1. IrRu4Ag in P3m1, trigonal: MACE-MPA-0 (machine-learned potential) enthalpy of formation 0.1 eV per atom
2. Cu4ZnGe in P-1: PET-OMat-S (machine-learned potential) enthalpy of formation 0.0 eV per atom
3. CoNiW2P4 in P-3m1: SevenNet-0 (machine-learned potential) enthalpy of formation -0.5 eV per atom
4. TaFeP in Pnma: BEEF-vdW (remark: doubtful: it includes the strain energy of another functional's geometry) enthalpy of formation -0.8 eV per atom
5. In2B2P3Sb in R3m, rhombohedral: hybrid DFT (HSE06) (remark: doubtful: it includes the strain energy of another functional's geometry) enthalpy of formation 0.1 eV per atom
6. Ta3Co4Ge4 in Immm, orthorhombic: PET-OMat-S (machine-learned potential) enthalpy of formation -0.3 eV per atom
7. LaMnP2 in R-3m, rhombohedral: DFT (PBEsol) enthalpy of formation -0.9 eV per atom
8. KCuPS4 in I-4, tetragonal: DFT (r2SCAN) (remark: doubtful: it includes the strain energy of another functional's geometry) enthalpy of formation -0.6 eV per atom
9. C14H12F4I2N2 in P21/c, monoclinic: r2SCAN+D4 (remark: doubtful: it includes the strain energy of another functional's geometry) enthalpy of formation -0.3 eV per atom
10. Sc6MoO12 in R-3, rhombohedral: DFT (PBEsol) enthalpy of formation -3.3 eV per atom
11. RbTlZn2P2 in P-3m1: MS-B86bl enthalpy of formation -0.2 eV per atom
12. Sc2PdCu2 in I4/mmm, tetragonal: r2SCAN+SOC (remark: doubtful: it includes the strain energy of another functional's geometry) enthalpy of formation -0.5 eV per atom
13. Ge7S5SeTe in R3m: DFT (PBEsol) (remark: doubtful: it relaxed to a cell whose proportions differ from the given one's by over 8%) enthalpy of formation -0.2 eV per atom
14. HfNb5CrN7 in I4mm, tetragonal: DFT (r2SCAN) enthalpy of formation -1.2 eV per atom
15. NiCr2SnO6 in R3, rhombohedral: DFT (PBEsol) enthalpy of formation -1.6 eV per atom
16. BeHgGeSe4 in I-4, tetragonal: PET-OMAD-S (machine-learned potential) enthalpy of formation -0.4 eV per atom